Computed values

At the r2SCAN level, Y$_{3}$PtZn$_{3}$Si$_{2}$ (No. 189) shows a density of states at the Fermi level with spin-orbit coupling of 0.42 per eV per atom and a cohesive energy E$_{c}$ including the spin-orbit interaction of 4.28 eV per atom.

At the r2SCAN level, TiCoIrGe (No. 119) shows a density of states at the Fermi level with spin-orbit coupling of 0.15 per eV per atom.

At the r2SCAN level, Li$_{2}$MnPuSe$_{4}$ (No. 10) shows a density of states at the Fermi level with spin-orbit coupling of 0.48 per eV per atom.

According to r2SCAN, LaHf$_{2}$Fe$_{9}$ (No. 166) has a density of states at the Fermi level with spin-orbit coupling of 0.52 per eV per atom and a cohesive energy E$_{c}$ including the spin-orbit interaction of 4.85 eV per atom.